1. Zr$_{4}$MoGe$_{3}$(101) (I4/mcm, tetragonal): r2SCAN meta-GGA E$_{surf}$ 1.92 J m⁻²
2. WNiB$_{2}$(101) (Cmcm, orthorhombic): r2SCAN meta-GGA E$_{surf}$ 2.31 J m⁻²
3. LaTi$_{3}$NbN$_{5}$(103) (Pmm2, orthorhombic): r2SCAN meta-GGA E$_{surf}$ 1.42 J m⁻²
4. SnGe$_{4}$(310) (I4$_{1}$/a, tetragonal): r²SCAN+rVV10 E$_{surf}$ 1.17 J m⁻²